Compound & Space group & Theory & Electric field gradient V$_{zz}$ at Na [×10²¹ V/m²] & Asymmetry parameter η of the Na EFG tensor & Magnitude of C$_Q$(Na) [MHz] & Highest nuclear quadrupole resonance frequency of sodium [MHz] \\
\hline
Na2UF6 & P321 & r2SCAN+U & 0.91 & 0.10 & 2.30 & 1.15 \\